First-principles data

Calculations on the point defect Cd_Ge in α-germanium (at the measured lattice, charge -1, spin 1/2, about Cs symmetry, nucleus: Ge with 4 Ge at 2.44 to 2.45 Å, 3.92 Å from the atom with the most spin) with HSE (remark: probably depends on the cell's size; sensitive to the k-mesh; the isotropic part lacks core polarization) yield a smallest-magnitude principal value of the ⁷³Ge hyperfine tensor of -2.09 MHz, a principal HFCC A(⁷³Ge), intermediate in magnitude of -2.15 MHz and a ⁷³Ge principal hyperfine coupling constant (largest in magnitude) of -7.24 MHz.
Calculations on Pd on Ge's site in rutile GeO2 (P42/mnm) (charge -1, spin 1/2, about C2h symmetry, nucleus: Ge with 6 O at 1.87 to 1.92 Å, 3.42 Å from the atom with the most spin, mean of 2 alike) with HSE (remark: the isotropic part lacks core polarization) yield a smallest-magnitude principal value of the ⁷³Ge hyperfine tensor of -1.32 MHz, a principal HFCC A(⁷³Ge), intermediate in magnitude of -1.37 MHz and a ⁷³Ge principal hyperfine coupling constant (largest in magnitude) of -1.58 MHz.